Computed values

According to SevenNet-l3i5 (machine-learned potential), CoIrSi (No. 194) has a bulk modulus K of 280 GPa.
According to MACE-MPA-0 (machine-learned potential), Mg2La2Sb2As (I4/mmm) has a bulk modulus K of 52 GPa.
At the rVV10 level, C6H5BrN2 (P-1) shows a bulk modulus K of 13 GPa.
At the PET-MAD-S 1.6 (machine-learned potential) level, Zr3Pd4Sb4 (No. 121) shows a bulk modulus K of 101 GPa.
According to r²SCAN, V2MoCrN4 (No. 187) has a bulk modulus K of 355 GPa.
At the PET-OMat-S (machine-learned potential) level, K2InH5 (No. 123) shows a bulk modulus K of 15 GPa.
According to EAM (force field), Ni5Al6 (Immm) has a bulk modulus K of 152 GPa.
At the PET-OMat-S (machine-learned potential) level, Cu5Ni7 (P3m1) shows a bulk modulus K of 180 GPa.
At the PET-MAD-S 1.6 (machine-learned potential) level, LaCu5 (No. 216) shows a bulk modulus K of 89 GPa.
According to r²SCAN, PdNi2Cd (No. 123) has a bulk modulus K of 157 GPa.
At the MACE-MPA-0+D3(BJ) (machine-learned potential) level, Cs2Cu2HfSe4 (No. 1) shows a bulk modulus K of 20 GPa.
According to DFT-LDA, Co2FePd (No. 129) has a bulk modulus K of 238 GPa.
At the MACE-MPA-0 (machine-learned potential) level, Hg3Pb2S2Te3 (No. 8) shows a bulk modulus K of 17 GPa.
According to SevenNet-0 (machine-learned potential), BaIrGa6 (No. 123) has a bulk modulus K of 66 GPa.
According to PET-OMAD-S (machine-learned potential), W4Al3 (I4/mmm) has a bulk modulus K of 200 GPa.
At the MEAM (force field) level, Mn5CoNi (No. 160) shows a bulk modulus K of 152 GPa.